Calculated properties

We ran CCSD(T)//ωB97X-D3(BJ) on gaseous Re(OMe) (name: methoxorhenium) (remark: not checked against measurements) and found that its vertical ionization energy is 7.33 eV, its adiabatic ionization energy is 7.29 eV, its vertical EA is 0.72 eV, its EA (adiabatic) is 1.04 eV and its vertical photodetachment energy of the anion is 1.19 eV.
We ran r2SCAN-D4//ωB97X-D3(BJ) on gaseous SiCl3(StBu) (name: (tert-butanethiolato)trichlorosilane) (remark: not checked against measurements) and found that its vertical ionization energy is 9.14 eV, its adiabatic ionization energy is 8.78 eV, its AEA to a weakly bound anionic complex of fragments is 1.34 eV and its VDE (fragmented anion, loosely held together) is 3.54 eV.